Calculated properties

1. reaction 3 Ni(s) + Al(CH3)3(g) → Ni3Al(s) + 3/4 C(s) + 9/4 CH4(g): r2SCAN+rVV10//rev-vdW-DF2 (remark: this method missed its lab check, putting depositions too far uphill) electronic reaction energy -2.99 eV, reaction free energy with each gas at 1 bar (200 °C) -3.32 eV, reaction free energy with each gas at 1 bar (300 °C) -3.39 eV, reaction free energy with each gas at 1 bar (400 °C) -3.46 eV
2. overall reaction 4 TiF₄(g) + 6 SiH₂Cl₂(g) → TiSi₂(s) + 3 TiCl₄(g) + 4 SiF₄(g) + 6 H₂(g): RPBE//rev-vdW-DF2 (remark: this method missed its lab check, putting depositions too far uphill) electronic reaction energy -2.79 eV, reaction free energy with each gas at 1 bar (200 °C) -3.60 eV, reaction free energy with each gas at 1 bar (300 °C) -3.73 eV, reaction free energy with each gas at 1 bar (400 °C) -3.89 eV
3. reaction 13 Al(CH3CH(CH2)CH3)3(g) + 3 TiI4(g) → Ti3Al(s) + 12 Al(CH3CH(CH2)CH3)2I(g) + 15/2 CH3CH(CH3)CH3(g) + 15/2 CH3C(CH2)CH3(g): optB88-vdW//rev-vdW-DF2 (remark: this method missed its lab check, putting depositions too far uphill) electronic reaction energy -0.03 eV, reaction free energy with each gas at 1 bar (200 °C) -8.98 eV, reaction free energy with each gas at 1 bar (300 °C) -10.77 eV, reaction free energy with each gas at 1 bar (400 °C) -12.54 eV
4. reaction 2 WOCl4(g) + 3 SiH4(g) → W(s) + WO2Cl2(g) + 3 SiCl2(g) + 6 H2(g): RPBE//rev-vdW-DF2 (remark: this method missed its lab check, putting depositions too far uphill) electronic reaction energy 1.20 eV, reaction free energy with each gas at 1 bar (200 °C) -2.35 eV, reaction free energy with each gas at 1 bar (300 °C) -3.02 eV, reaction free energy with each gas at 1 bar (400 °C) -3.69 eV
5. reaction MoOCl4(g) + 4/3 NH3(g) → Mo(s) + 1/6 N2(g) + NO(g) + 4 HCl(g): optB88-vdW//rev-vdW-DF2 (remark: this method missed its lab check, putting depositions too far uphill) electronic reaction energy 5.51 eV, reaction free energy with each gas at 1 bar (200 °C) 3.25 eV, reaction free energy with each gas at 1 bar (300 °C) 2.87 eV, reaction free energy with each gas at 1 bar (400 °C) 2.49 eV
6. the reaction Ni(EtCp)2(g) + 5/2 (CH3)3CNH2(g) → Ni(s) + 43/4 C2H4(g) + 5/2 HCN(g): r2SCAN+rVV10//rev-vdW-DF2 (remark: this method missed its lab check, putting depositions too far uphill) electronic reaction energy 13.14 eV, reaction free energy with each gas at 1 bar (200 °C) 4.56 eV, reaction free energy with each gas at 1 bar (300 °C) 2.99 eV, reaction free energy with each gas at 1 bar (400 °C) 1.43 eV
7. reaction Co(acac)2(g) + 16/3 O3(g) → Co(s) + 10 CO2(g) + 7 H2(g), acac: acetylacetonate: optB88-vdW//rev-vdW-DF2 (remark: this method missed its lab check, putting depositions too far uphill) electronic reaction energy -37.67 eV, reaction free energy with each gas at 1 bar (200 °C) -45.24 eV, reaction free energy with each gas at 1 bar (300 °C) -46.58 eV, reaction free energy with each gas at 1 bar (400 °C) -47.93 eV
8. reaction 21/2 [AlH(CH3)2]2(g) + 9/4 [CuCl]4(g) → Cu9Al4(s) + 8 Al(CH3)3(g) + 9 Al(CH3)2Cl(g) + 21/2 H2(g): optB88-vdW//rev-vdW-DF2 (remark: this method missed its lab check, putting depositions too far uphill) electronic reaction energy -6.68 eV, reaction free energy with each gas at 1 bar (200 °C) -17.23 eV, reaction free energy with each gas at 1 bar (300 °C) -19.25 eV, reaction free energy with each gas at 1 bar (400 °C) -21.28 eV
9. reaction Rh(MeCp)(chd)(g) + 5/4 chd(g) → Rh(s) + 13/4 C6H6(g) + 11/4 H2(g), chd: 1,3-cyclohexadiene: r2SCAN+rVV10//rev-vdW-DF2 (remark: this method missed its lab check, putting depositions too far uphill) electronic reaction energy -0.30 eV, reaction free energy with each gas at 1 bar (200 °C) -3.09 eV, reaction free energy with each gas at 1 bar (300 °C) -3.55 eV, reaction free energy with each gas at 1 bar (400 °C) -4.02 eV
10. reaction Ru(dmbd)(CO)3(g) + 12 H2O(g) → Ru(s) + 6 CO2(g) + 3 CO(g) + 17 H2(g), dmbd: 2,3-dimethylbutadiene: RPBE//rev-vdW-DF2 (remark: this method missed its lab check, putting depositions too far uphill) electronic reaction energy 8.07 eV, reaction free energy with each gas at 1 bar (200 °C) -2.18 eV, reaction free energy with each gas at 1 bar (300 °C) -3.65 eV, reaction free energy with each gas at 1 bar (400 °C) -5.17 eV
11. reaction [Al(N(CH3)2)3]2(g) + 1/2 [RhCl(CO)2]2(g) → RhAl(s) + Al(N(CH3)2)2Cl(g) + 4 CH3NCH2(g) + 2 CO(g) + 2 H2(g): rev-vdW-DF2 (remark: this method missed its lab check, putting depositions too far uphill) electronic reaction energy 6.08 eV, reaction free energy with each gas at 1 bar (200 °C) -0.38 eV, reaction free energy with each gas at 1 bar (300 °C) -1.55 eV, reaction free energy with each gas at 1 bar (400 °C) -2.70 eV
12. reaction 1/2 [Cu(Me-amd)]2(g) + [Al(CH3)2Cl]2(g) → Cu(s) + Al(Me-amd)Cl2(g) + Al(CH3)3(g) + CH3(g), Me-amd: N,N'-dimethylacetamidinate: optB88-vdW//rev-vdW-DF2 (remark: this method missed its lab check, putting depositions too far uphill) electronic reaction energy 1.18 eV, reaction free energy with each gas at 1 bar (200 °C) -0.23 eV, reaction free energy with each gas at 1 bar (300 °C) -0.49 eV, reaction free energy with each gas at 1 bar (400 °C) -0.75 eV
13. the reaction Sc(Me-amd)Cp2(g) + 3/2 SiCl4(g) → ScSi(s) + 1/2 SiCl2(g) + 7 C2H2(g) + N2(g) + 5 HCl(g), Me-amd: N,N'-dimethylacetamidinate: r2SCAN+rVV10//rev-vdW-DF2 (remark: this method missed its lab check, putting depositions too far uphill) electronic reaction energy 25.13 eV, reaction free energy with each gas at 1 bar (200 °C) 15.70 eV, reaction free energy with each gas at 1 bar (300 °C) 14.00 eV, reaction free energy with each gas at 1 bar (400 °C) 12.29 eV
14. overall reaction 5 Ti(CH₃)Cl₃(g) + 24 SiH₂Cl₂(g) → Ti₅Si₃(s) + 21 SiHCl₃(g) + 11 H₂(g) + 5 CH₄(g): RPBE//rev-vdW-DF2 (remark: this method missed its lab check, putting depositions too far uphill) electronic reaction energy -2.71 eV, reaction free energy with each gas at 1 bar (200 °C) -4.92 eV, reaction free energy with each gas at 1 bar (300 °C) -5.37 eV, reaction free energy with each gas at 1 bar (400 °C) -5.84 eV
15. the reaction Ni(CO)4(g) + 2 Si2H6(g) → NiSi2(s) + 4 CO(g) + 2 H2(g) + 2 SiH4(g): optB88-vdW//rev-vdW-DF2 (remark: this method missed its lab check, putting depositions too far uphill) electronic reaction energy 1.38 eV, reaction free energy with each gas at 1 bar (200 °C) -1.73 eV, reaction free energy with each gas at 1 bar (300 °C) -2.31 eV, reaction free energy with each gas at 1 bar (400 °C) -2.89 eV
16. reaction Pt(CH3)2(CO)2(g) + 1/3 H2(g) → Pt(s) + 1/3 C2H4(g) + 2 CO(g) + 4/3 CH4(g): RPBE//rev-vdW-DF2 (remark: this method missed its lab check, putting depositions too far uphill) electronic reaction energy 0.11 eV, reaction free energy with each gas at 1 bar (200 °C) -1.35 eV, reaction free energy with each gas at 1 bar (300 °C) -1.64 eV, reaction free energy with each gas at 1 bar (400 °C) -1.91 eV